Calculated properties

Task: estimate the ωB97M-V//ωB97X-D3(BJ) result for the reactant complex of the gas-phase oxidative addition Rh(C2H4)(acac) + CH3CH2I → Rh(C2H4)(C2H5)(acac)I (singlet; acac: acetylacetonate) (remark: not checked against measurements).
Answer: H − H(separated reactants) at 298 K -101.4 kJ mol⁻¹

Q: What does HISS give for an interstitial N2 molecule in amorphous In-Ga oxide (In:Ga = 1:2) (Fermi level at the conduction band minimum, against N2 gas) (remark: a learned potential made the glass; not checked against measurements; without dispersion)?
A: The site-to-site standard deviation of the formation energy E$_f$ in the 0 charge state (sites beside voids) is 0.44 eV.

Task: estimate the r2SCAN meta-GGA result for TiSi$_2$ (Fddd) (C54 structure, axes b < a < c, in biaxial tension in (001), equal strains in the plane, free along its normal).
Answer: effective elastic constant of the slowest sound wave at a biaxial strain of 14% 32.4 GPa

Q: What does r2SCAN with HSE06 band edges + a polaron self-interaction correction give for Ba on Mg's site in MgO (Fm-3m) (remark: such peaks were too low in GaN)?
A: The emission maximum assuming radiative electron capture by a center of charge +1 is 4.26 eV.

Q: What does HSE06 on r2SCAN geometries give for an In atom (neighbours O at 2.08, 2.12, 2.14, 2.19 and 2.28 Å; nearest metal Zn at 3.06 Å; 5.3 Å from the defect) at an O vacancy (charge +1; the missing O was bonded to 2 In and 2 Zn; nearest metals In at 2.0 Å, Zn at 2.4 Å, In at 2.5 Å, Zn at 2.7 Å and Zn at 2.8 Å) in amorphous indium-zinc oxide (1:3 In:Zn) (remark: a learned potential made the glass; it may ionize in a larger cell; this form is never the stable one in HSE06)?
A: The site-projected s spin magnetisation (PAW sphere) is 0.005 electrons, the atomic p spin population (PAW sphere) is 0.002 electrons and the l = 2 spin population in the atom's PAW augmentation sphere is 0.000 electrons.

Q: What does HSE06 ΔSCF give for an Al atom (bonded to 5 O at 1.79 to 2.04 Å; 1.7 Å from the defect's centre; 2.0 Å into the amorphous Al2O3 from the interface) at an O vacancy (charge +2; 0.3 Å into the amorphous Al2O3 from the interface) in a stack of amorphous ZrO2 on amorphous Al2O3 (remark: atoms' shifts narrowly missed their lab check; one small model of the interface; includes a wider rearrangement of the stack; atoms move off their sites; the defect has rebonded away from its first site; the frozen core made Al's shifts 12% off in test molecules; not converged with the cell's size)?
A: The Al 2p core-level shift (CLS) referenced to the same atom in the defect-free cell is 0.37 eV.

Task: estimate the r2SCAN meta-GGA result for WAlB (Cmcm) (remark: not checked against measurements).
Answer: Al s-orbital share of the PDOS at E$_F$ 2 %, Al p-state weight in the summed PDOS at E$_F$ 14 %, percentage Al d character of the projected density of states at the Fermi level 1 %, B p-state weight in the summed PDOS at E$_F$ 9 % and percentage W d character of the projected density of states at the Fermi level 72 %

Q: What does HSE06 on r2SCAN+rVV10 geometries give for antipolar orthorhombic (Pbca) ZrO2 with Mo on 6.25% of the cation sites and compensating vacancies on 3.12% of the cation sites (stress-free, one quasi-random Zr29Mo2O64 cell) (remark: not checked against measurements)?
A: The calculated bandgap energy (counting any defect levels) is 3.34 eV.

Task: estimate the TASK result for an O vacancy near the interface of amorphous SiO2 on amorphous InGaZnO4 (0.3 Å into the amorphous SiO2 from interface 1, at a site bonded to 1 In + 1 Si + 1 Zn) (remark: one site in one model; shallow levels aren't counted; a nearby site is lower; a lower state of another sort isn't counted).
Answer: equilibrium trap charge state with E$_F$ at E$_v$ of a-InGaZnO$_4$ 2 e and thermodynamically stable charge state for E$_F$ at the a-InGaZnO$_4$ CBM 0.00 e

Q: What does r2SCAN+rVV10 give for Hf(MeCp)2Me(OMe) adsorbed on Si(100)-(2×1), with one OH and one H on each dimer, and every OH on the same side of the row (associative (non-dissociative) adsorption at 0.42 nm⁻²)?
A: The surface preparation energy (distortion to the adsorption geometry) is 0.29 eV, the adsorbate contribution to the deformation energy is 0.16 eV, the interaction energy (E$_{int}$) of the distorted fragments, adsorbate and surface is -1.40 eV and the nonlocal correlation contribution to the adsorption energy (dispersion) is -0.53 eV.

Q: What does HISS give for O-vacancy defect near the interface of an amorphous HfO$_2$ film on amorphous In$_3$GaZn$_2$O$_8$ (a-In$_3$GaZn$_2$O$_8$ side, 1.7 Å from interface 1, local coordination 1 Ga + 2 In + 1 Zn) (remark: one site in one model; shallow levels aren't counted; a nearby site is lower; a lower state of another sort isn't counted; a lower structure may be missing)?
A: The equilibrium trap charge state with E$_F$ at E$_v$ of a-In$_3$GaZn$_2$O$_8$ is 2 e and the thermodynamically stable charge state for E$_F$ at the a-In$_3$GaZn$_2$O$_8$ CBM is 0.00 e.

Task: estimate the HSE06 (relaxed in HSE06) result for interstitial H in amorphous Ga-Zn oxide (Ga:Zn = 5:1) (174-atom sample no. 6) (remark: a learned potential made the glass; the activation energy is too high, to judge by measurements).
Answer: long-range diffusion barrier relative to the most stable site, q = +1 1.94 eV

Task: estimate the rev-vdW-DF2 result for I adlayer on MnP-structured RhSi(011), Si-terminated, indexed in the b < a < c axis setting (1.58 nm² surface supercell).
Answer: work function Φ at 5.1 nm⁻² 5.09 eV, Δq$_{Bader}$ per adsorbate (mean, negative for electron gain) at 5.1 nm⁻² -0.29 e, work function Φ at 6.3 nm⁻² 5.01 eV, Δq$_{Bader}$ per adsorbate (mean, negative for electron gain) at 6.3 nm⁻² -0.27 e, work function Φ at 7.6 nm⁻² 4.93 eV and Δq$_{Bader}$ per adsorbate (mean, negative for electron gain) at 7.6 nm⁻² -0.24 e

Q: What does optB88-vdW//rev-vdW-DF2 give for CF$_3$CHO(ads) → CF$_3$CO(ads) + H(ads) on the Rh(111) surface (remark: the same calculation in rev-vdW-DF2 missed its lab check)?
A: The activation energy from the adsorbed reactant is 0.33 eV and the transition-state energy referenced to the vapour-phase reactant is -0.95 eV.

Q: What does r2SCAN+rVV10 give for a bilayer of α-In2Se3 (fourfold side down) on α-In2Se3 (fourfold side up) sliding from AcBbA BcCaB to AcBbA CaAbC stacking (at -4% biaxial strain, sites lettered from the bottom, anions in capitals) (remark: this method missed its lab check; a layer's own planes slip at some shifts, so it may keep its form only by symmetry)?
A: The domain wall width w$_{shear}$ (FK model) is 4.19 nm.

Task: estimate the r2SCAN+rVV10 result for one CH4 molecule in densified amorphous SiO$_2$ network (transition state at a single cell's bottleneck: centre to nearest atom of the empty glass 1.84 Å, ring composition 7 Si and 7 O, shortest guest–glass separation H···O 1.99 Å) (remark: the glass is a bond-switching model).
Answer: QTAIM charge of the molecule 0.00 e, maximum bond length in the molecule 1.081 Å, maximum host-atom displacement 0.68 Å and ΔE$_{strain}$ of the amorphous host 1.71 eV